SrMg3SnN4 [Cm], +2.25% biaxial strain in the (001) plane | SevenNet-0 (machine-learned potential) (remark: without LO-TO splitting) | highest phonon wavenumber at q = 0 (without LO–TO splitting) 626 1/cm
Cd₅SSe₃Te [R3m] | SevenNet-l3i5 (machine-learned potential) | E_f -0.59 eV atom⁻¹